Q: What does optPBE-vdW give for Cl substituting for O (next to 1 Cr and 2 Sc) in Sc2IrCrO8 (Cmmm) (12.5% Cl) (remark: doubtful: the cell isn't fully relaxed)?
A: The DOS within ~0.4 eV of E<sub>F</sub> is 0.651 states/eV per atom, the net μ<sub>spin</sub> per cell is 0.000 μB and the maximum local spin moment is 0.000 μB.